Simulation summary

compound  case  method  remark  defect-induced initial-state O 1s core-level shift for one atom 1.1 Å from the defect center [eV]  defect-induced initial-state O 1s core-level shift for one atom 1.8 Å from the defect center [eV]  defect-induced initial-state O 1s core-level shift for one atom 2.0 Å from the defect center [eV]  defect-induced initial-state O 1s core-level shift for one atom 2.2 Å from the defect center [eV]  defect-induced initial-state Ga 2p core-level shift for one atom 2.6 Å from the defect center [eV]  defect-induced initial-state O 1s core-level shift for one atom 2.7 Å from the defect center [eV]
amorphous HfO2 on amorphous InGa3Zn2O8  Ti on Ga's site with added H (charge +2; 2.7 Å into the amorphous InGa3Zn2O8 from the interface; nearest its centre are O at 1.1 Å, H at 1.4 Å and Ti at 1.4 Å) in a stack  PBEsol on HSE06 geometries  atoms' shifts narrowly missed their lab check; one small model of the interface; includes a wider rearrangement of the stack  -0.33  -0.90  -0.03  0.70  0.02  0.35